Nb3Ru6Ti2Al in Immm | TM (remark: doubtful: it includes the strain energy of another functional's geometry) | formation enthalpy -0.54 eV per atom
Mg2NiGaO6 in R3, +1% biaxial strain in the (0001) plane, other dimensions held | DFT-r2SCAN | mean nearest-neighbour distance 1.919 Å | minimum distance from O to its nearest neighbors 1.871 Å | maximum first-shell bond length around oxygen 2.124 Å